Calculated properties

Si vacancy near the nitrided SiO2/4H-SiC interfaces on both polar faces, 4H-SiC (0001) Si-face/SiO2 after nitridation, interface 1, 3.2 Å into the 4H-SiC; TASK (remark: one site in one model; the defect moves or rebonds away from this site; its rebonding leaves an atom further out short of a bond; the same calculation in HSE06 missed its lab check); ε(+2/+1) − E_VBM, 4H-SiC 0.73 eV; ε(+1/-1) − E_VBM, 4H-SiC 1.34 eV
interstitial hydrogen close to the interface of Al2O3 with the (0001) face of 4H-SiC, 3.8 Å into a-Al2O3 from interface 2 (C-face 4H-SiC(000-1)/Al2O3), coordinated by 2 O in charge state +1, by 1 O in charge state -1; HISS (remark: one site in one model; includes a wider rearrangement of the stack; involves a charge that breaks a bond of the interface's own; the H stays a proton, with its electrons on the stack's own atoms; the same calculation in HSE06 missed its lab check); ε(+1/-1) − E_VBM, 4H-SiC 1.31 eV